DFT results

Crystal & Space group & Case & Functional & Result \\
\hline
TaReO6 & P1 & - & r2SCAN & net magnetic moment μ 0.00 μB/atom \\
Mo8PtCo7Sr16O48 & P-1 & - & r2SCAN+U & V/N 12.5 Å³ per atom \\
CuPt14Ge(1 0 0) slab & P4/mmm & - & r2SCAN & E_surf 1.81 J m⁻² \\
PdSb2 & Pa-3 & (210) surface & r2SCAN & work function φ 4.71 eV \\